DFT results

When the reaction HfCl4 → HfCl3* + Cl* at a full inhibitor layer of 1-hexyne (bound by BuCCH + OH* → C6H9* + H2O; 5.0 per nm²), less one molecule per cell, on non-crystalline HfO<sub>2</sub> with 6.7 surface OH groups per square nanometer (surface cell area 1.19 nm²) is calculated with HSE06-D3(BJ)//r²SCAN+rVV10 (remark: not checked against measurements; one patch of a glass that a learned potential made; the top may be a constrained point on the way into the layer), the saddle-point energy relative to the isolated reactants is -0.37 eV and the change in transition-state energy on inhibition, inhibited minus uninhibited, most favourable site on each surface is 2.00 eV.
We ran transition-state theory on optB88-vdW//r²SCAN+rVV10 on the reaction [C8H18O3P]* + Ru(tmm)(CO)3 → [C8H18O3P]Ru(tmm)(CO)2* + CO (Ru(tmm)(CO)3 = tricarbonyl(trimethylenemethane)ruthenium) at a full inhibitor layer of octylphosphonic acid (bound by OctPO3H2 → PC8H18O3* + ½ H2; 5.0 per nm²), less one molecule per cell, on clean (100) surface of TiN (surface cell area 1.78 nm², p = 10 Pa) (remark: not checked against measurements; from a constrained structure, not a true saddle; its electronic state is in doubt; with estimated vibrations) and found that its log10 of the first-order rate constant for reaction of the adsorbed species, in s⁻¹, at 250 °C is -26.0.
We ran transition-state theory on ωB97M-V//r²SCAN+rVV10 on the reaction O-H* + Ru(EtCp)2 → O-Ru(EtCp)* + EtCpH (Ru(EtCp)2 = bis(ethylcyclopentadienyl)ruthenium) at a full inhibitor layer of butanoic acid (bound by nPrCOOH + OH* → C4H7O2* + H2O; 3.4 per nm²), less one molecule per cell, on amorphous SiO2 with 4.1 OH per nm² (1.45 nm² cell, gas at 10 Pa) (remark: not checked against measurements; one patch of a glass that a learned potential made; the separated products may be too high; the slab has a lower form; with estimated vibrations) and found that its log10 k<sub>des</sub> (k<sub>des</sub> in s⁻¹) for the gaseous product at 250 °C is 10.3.
When the reaction AlCl3 → AlCl2* + Cl* at a full inhibitor layer of aniline (bound by aniline → C6H6N* + ½ H2; 5.4 per nm²), less one molecule per cell, on clean copper (111) surface (surface cell area 1.48 nm², p = 10 Pa) is calculated with transition-state theory on optB88-vdW//r²SCAN+rVV10 (remark: not checked against measurements; from a constrained structure, not a true saddle; the product can fall back, so it assumes a further step that takes 1 s; the top may be a constrained point on the way into the layer; with estimated vibrations), the base-10 logarithm of the per-site net rate in s⁻¹ at 150 °C, assuming no competing reactions is -9.4, the base-10 logarithm of the per-site net rate in s⁻¹ at 250 °C, assuming no competing reactions is -9.8 and the base-10 logarithm of the per-site net rate in s⁻¹ at 350 °C, assuming no competing reactions is -10.1.
When the reaction Ru(EtCp)(dmpd) → C14H19Ru* + H* (by C-H scission; Ru(EtCp)(dmpd) = (2,4-dimethylpentadienyl)(ethylcyclopentadienyl)ruthenium) on bare Pt(111) (1.07 nm² cell) is calculated with optB88-vdW//r²SCAN+rVV10 (remark: r2SCAN+rVV10 missed its lab check on barriers; a higher saddle may lie on the way; crowded by its periodic images; its electronic state is in doubt; the adsorbed molecule has a nearly broken bond), the ΔE‡ (from the adsorbed state) is 0.90 eV.
We ran transition-state theory on optB88-vdW//r²SCAN+rVV10 on the reaction MoO2Cl2 → MoOCl2* + O* at a full inhibitor layer of aniline (bound by aniline → C6H6N* + ½ H2; 3.9 per nm²) on Mo(110) + (2×1)-O(3-fold hollow) at θ = 1/2 (surface cell area 1.82 nm², p = 10 Pa) (remark: not checked against measurements; from a constrained structure, not a true saddle; the product can fall back, so it assumes a further step that takes 1 s; the top may be a constrained point on the way into the layer; with estimated vibrations) and found that its base-10 logarithm of the per-site net rate in s⁻¹ at 250 °C, assuming no competing reactions is -13.7, its base-10 logarithm of the per-site net rate in s⁻¹ at 400 °C, assuming no competing reactions is -13.8 and its base-10 logarithm of the per-site net rate in s⁻¹ at 550 °C, assuming no competing reactions is -13.7.
We ran transition-state theory on ωB97M-V//r²SCAN+rVV10 on the reaction O-H* + MoO2Cl2 → O-MoO2Cl* + HCl at a full inhibitor layer of pinacolborane (bound by HBpin + H* → BC6H12O2* + H2; 2.7 per nm²), less one molecule per cell, on non-crystalline Al<sub>2</sub>O<sub>3</sub> with 7.2 surface OH groups per square nanometer (surface cell area 1.11 nm², p = 10 Pa) (remark: not checked against measurements; one patch of a glass that a learned potential made; other bonds change too; the slab has a lower form; with estimated vibrations) and found that its base-10 logarithm of the per-site net rate in s⁻¹ at 250 °C, assuming no competing reactions is 2.7, its base-10 logarithm of the per-site net rate in s⁻¹ at 400 °C, assuming no competing reactions is 2.5 and its base-10 logarithm of the per-site net rate in s⁻¹ at 550 °C, assuming no competing reactions is 1.9.
We ran transition-state theory on rev-vdW-DF2//r²SCAN+rVV10 on the reaction HfCp(NMe2)3 → C11H22HfN3* + H* (by C-H scission; HfCp(NMe2)3 = (cyclopentadienyl)tris(dimethylamido)hafnium) at a full inhibitor layer of butyl(dimethylamino)dimethylsilane (bound by SiMe2(nBu)(NMe2) → SiC8H20N* + ½ H2; 1.9 per nm²), less one molecule per cell, on bare Ru(0001) (1.57 nm² cell, gas at 10 Pa) (remark: not checked against measurements; an unconfirmed saddle; assumes that the H is carried off; the inhibitors move aside, over an unknown barrier; with estimated vibrations) and found that its base-10 logarithm of the per-site net rate in s⁻¹ at 150 °C, assuming no competing reactions is 4.1, its base-10 logarithm of the per-site net rate in s⁻¹ at 250 °C, assuming no competing reactions is 3.9 and its base-10 logarithm of the per-site net rate in s⁻¹ at 350 °C, assuming no competing reactions is 2.6.
When the reaction MoO2Cl2 → MoO2Cl2* (between the inhibitors) at a full inhibitor layer of butanethiol (bound by BuSH → C4H9S* + ½ H2; 6.1 per nm²), less one molecule per cell, on bare W(110) (1.48 nm² cell, gas at 10 Pa) is calculated with transition-state theory on rev-vdW-DF2//r²SCAN+rVV10 (remark: not checked against measurements; from a constrained structure, not a true saddle; the inhibitors move aside, over an unknown barrier; the reference layer relaxed to a lower form; the top may be a constrained point on the way into the layer; with estimated vibrations), the log10 of the fraction of impinging molecules that react at 400 °C is -1.9.
When the reaction Ru(chd)(CO)2* + H2 → Ru(chd)(CO)2(H2) (which leaves the surface) on amorphous MoO3 with 4.1 OH per nm² (a model of molybdenum's native oxide), carrying the product of Ru(chd)(CO)3 → Ru(chd)(CO)2* + CO (surface cell area 1.46 nm², p = 10 Pa) is calculated with transition-state theory on HSE06-D3(BJ)//r²SCAN+rVV10 (remark: not checked against measurements; a spin crossing wasn't calculated; its electronic state is in doubt; no saddle was found; one patch of a glass that a learned potential made; the barrier from the intact adsorbed state is unknown; the precursor's own reaction is doubtful), the log10 of the fraction of impinging molecules that react at 250 °C is -5.7.
We ran transition-state theory on rev-vdW-DF2//r²SCAN+rVV10 on the reaction Ru(tmm)(CO)3 → Ru(tmm)(CO)2* + CO (Ru(tmm)(CO)3 = tricarbonyl(trimethylenemethane)ruthenium) at a full inhibitor layer of 3-hexyne (bound by hexyne + H* → C6H11*; 2.7 per nm²), less one molecule per cell, on amorphous WO<sub>3</sub> with an OH density of 4.1 nm⁻², as a model of native W oxide (surface cell area 1.46 nm², p = 10 Pa) (remark: not checked against measurements; from a constrained structure, not a true saddle; one patch of a glass that a learned potential made; with estimated vibrations) and found that its base-10 logarithm of the per-site net rate in s⁻¹ at 150 °C, assuming no competing reactions is -19.1, its base-10 logarithm of the per-site net rate in s⁻¹ at 250 °C, assuming no competing reactions is -15.6 and its base-10 logarithm of the per-site net rate in s⁻¹ at 350 °C, assuming no competing reactions is -13.2.